Task: estimate the BEEF-vdW result for Zr3TiO8 (space group Cmmm, orthorhombic).
Answer: E_form -3.34 eV/atom

Q: What does GGA-PBEsol give for Zr3O (space group P6_322, hexagonal)?
A: The E_form is -1.47 eV/atom.

Task: estimate the DFT-LDA result for PtCo4Al5 (space group P4/m, tetragonal) (remark: doubtful: it includes the strain energy of another functional's geometry).
Answer: E_form -0.73 eV/atom

Q: What does HSE06 hybrid DFT give for VNi5Cu2 (space group I4/mmm, tetragonal) (remark: doubtful: it includes the strain energy of another functional's geometry)?
A: The E_form is -0.01 eV/atom.